First-principles data

monoclinic F2La3LuN2Se2 in No. 8 | PET-MAD-S 1.6 (machine-learned potential) | bulk modulus 67 GPa
orthorhombic B2TiZr in No. 38 | OFR2 | volume 12.0 Å³ per atom
triclinic BaCu2S3SeSn in No. 1 | DFT (PBEsol) | formation energy -0.79 eV per atom
monoclinic CsLi2RbS4Zn2 in No. 5 | DFT-LDA | energy of mixing from RbLiZnS2 and CsLiZnS2 in the C2/c structure 3.829 meV/atom
tetragonal GaPbV4 in No. 123 | r2SCAN meta-GGA | density 8.791 g/cm³ | mean distance to the nearest neighbour 2.611 Å | lattice constant a 3.216 Å | lattice constant c 8.779 Å | mean distance from the Pb site to its 10 nearest neighbours 2.888 Å
Mg6Zn3Cd in Cm | HSEsol | volume 20.0 Å³ per atom
tetragonal GeMg4Mn4Si3 in No. 107, uniaxial strain ε = +1.5% along [110] | DFT (PBEsol) (remark: not the ground state) | density of states within about 0.4 eV of the Fermi level 0.552 states/eV per atom | spin polarisation near the Fermi level -11.87 % | largest spin moment on one atom 1.803 μB | energy relative to the unstrained cell 1.126 meV/atom | uniaxial stress, positive in tension 1.625 GPa
Na2Be2PAs in P-6m2 | DFT (PBEsol) | volume 17.7 Å³ per atom
trigonal Mg3Se5TeZn3 in No. 156 | LAK | hole mass (harmonic mean over directions) 0.370 m_e
rhombohedral As4Ga7Sb3 in No. 160, P = 4 GPa | HSE06 hybrid DFT | computed band gap 0.42 eV
hexagonal NbS2Se2W in No. 187 | r²SCAN+D3(BJ) | volume 19.9 Å³ per atom
TiAlNb2O8 in C222 | r2SCAN meta-GGA | mean distance from Al to its 6 nearest neighbours 1.932 Å
Cd2Zn3O5 in Cm | evGW@r²SCAN | computed band gap 1.57 eV [experiment: Cd0.4Zn0.6O (alloy, wurtzite, P63mc): optical gap 2.95 eV (direct, electrodeposited polycrystalline film, optical transmission)]
hexagonal CHfSZr in No. 187 | PET-OMAD-S (machine-learned potential) | lowest optical phonon at the zone centre (negative if imaginary) 82.10 cm⁻¹
HfSi2C3 in Pmm2 | DFT (PBEsol) | lowest optical phonon at the zone centre (negative if imaginary) 70.09 cm⁻¹
tetragonal SbScSe in No. 129, uniaxial strain ε = +1.5% along [001] | r2SCAN meta-GGA | volume 24.6 Å³ per atom